Simulation summary

GGA-PBEsol gives the (110) CoPt3 surface (#47) (4.4 Å film) a net spin moment of 0.74 μ_B/atom.

PBEsol+SOC predicts that the (100) surface of Co2NiAl (I-4m2) (3.6 Å film) has a net spin moment of 0.82 μ_B/atom.

HSEsol predicts that the (110) surface of GdCu (Pm-3m) (7.3 Å film) has a net spin moment of 3.91 μ_B/atom.

GGA-PBEsol predicts that the (110) MnFeAs surface (#216) (7.7 Å film) (remark: doubtful) has a net spin moment of 0.63 μ_B/atom.